First-principles data

| Formula | System | Theory | Remark | Result |
|---|---|---|---|---|
| bare TiN(100) slab | WCl5 adsorbed on a full inhibitor layer of bis(dimethylamino)dimethylsilane (bound by SiMe2(NMe2)2 → SiC4H12N* + C2H6N*; 1.1 per nm²), cell footprint 1.78 nm² | transition-state theory on r2SCAN+rVV10 | not checked against measurements; with estimated vibrations | Arrhenius activation energy of molecular desorption at 400 °C 3.23 eV; log10 of the prefactor of molecular desorption in s⁻¹ at 400 °C 18.7; log10 of the molecular desorption rate constant in s⁻¹ at 250 °C -12.5; log10 of the molecular desorption rate constant in s⁻¹ at 400 °C -5.5; log10 of the molecular desorption rate constant in s⁻¹ at 550 °C -1.1 |
| Cu (111), bare | reaction Ru(EtCp)2 → C14H17Ru* + H* (by C-H scission; Ru(EtCp)2 = bis(ethylcyclopentadienyl)ruthenium) at a full inhibitor layer of octylphosphonic acid (bound by OctPO3H2 → PC8H18O3* + ½ H2; 5.4 per nm²), 10 Pa gas pressure, 1.48 nm² cell | transition-state theory on r2SCAN+rVV10 | not checked against measurements; a surface atom is drawn up, over an unknown barrier; from a constrained structure, not a true saddle; the final products' energy is unknown; the inhibitors move aside, over an unknown barrier; with estimated vibrations | log10 of net reaction events per site per second at 150 °C, disregarding competing reactions -74.9; log10 of net reaction events per site per second at 250 °C, disregarding competing reactions -60.7; log10 of net reaction events per site per second at 350 °C, disregarding competing reactions -51.0 |
| Ru (0001), bare | reaction Ru(EtCp)2 → C14H17Ru* + H* (by C-H scission; Ru(EtCp)2 = bis(ethylcyclopentadienyl)ruthenium) at a full inhibitor layer of CF3C2H4SH (bound by CF3C2H4SH → C3H4SF3* + ½ H2; 5.7 per nm²), cell footprint 1.57 nm² | rev-vdW-DF2//r2SCAN+rVV10 | not checked against measurements; from a constrained structure, not a true saddle | apparent barrier (transition state vs. separated reactants) 6.91 eV; surface reaction barrier starting from the adsorbed state 7.37 eV; ETS(inhibited) − ETS(uninhibited), each at its best site 8.75 eV |
| amorphous SiO2 with 4.1 OH per 100 Å² of surface | reaction O-[C10H23Si]* + HfCl4 → O-HfCl3* + [C10H23Si]Cl at a full inhibitor layer of (dimethylamino)dimethyl(octyl)silane (bound by SiMe2(nOct)(NMe2) + H* → SiC10H23* + C2H7N; 2.8 per nm²), less one molecule per cell,, cell footprint 1.45 nm² | ωB97M-V//r2SCAN+rVV10 | not checked against measurements; an unconfirmed saddle; one patch of a glass that a learned potential made; the reference layer relaxed to a lower form; the slab has a lower form | apparent barrier (transition state vs. separated reactants) 0.92 eV; surface reaction barrier starting from the adsorbed state 1.99 eV |
| amorphous HfO2 with 6.7 OH per 100 Å² of surface | reaction O-H* + HfCpCl3 → O-HfCl3* + CpH (HfCpCl3 = trichloro(cyclopentadienyl)hafnium) at a full inhibitor layer of butanethiol (bound by BuSH + OH* → C4H9S* + H2O; 3.3 per nm²), 10 Pa gas pressure, 1.19 nm² cell | transition-state theory on rev-vdW-DF2//r2SCAN+rVV10 | not checked against measurements; a surface atom is drawn up, over an unknown barrier; an unconfirmed saddle; one patch of a glass that a learned potential made; the separated products may be too high; with estimated vibrations | log10 of net reaction events per site per second at 150 °C, disregarding competing reactions -12.7; log10 of net reaction events per site per second at 250 °C, disregarding competing reactions -10.6; log10 of net reaction events per site per second at 350 °C, disregarding competing reactions -9.2 |
| O-precovered W(110) (θ = 0.5 ML, threefold hollows, 2×1 structure) | bis(ethylcyclopentadienyl)ruthenium adsorbed on a full inhibitor layer of aniline (bound by aniline → C6H6N* + ½ H2; 3.5 per nm²), less one molecule per cell,, cell footprint 1.70 nm² | r2SCAN+rVV10 | - | shortest H···H distance between the molecule and an inhibitor 1.83 Å; height of the precursor Ru atom above the topmost heavy atom of the undisturbed layer 0.6 Å; Bader net charge of the adsorbate 0.01 e |